DFT results

When tetragonal GaGeSbTe4 [I-4] is calculated with r²SCAN+rVV10, the density is 5.83 g/cm³, the ΔE vs. competing phases is 104 meV atom⁻¹, the cohesive energy (E_coh) is 2.94 eV atom⁻¹ and the DOS at the Fermi level is 0.08 per eV per atom. When Sc3BC2 [P4/mmm] is calculated with r²SCAN, the ΔE_f is -0.55 eV atom⁻¹.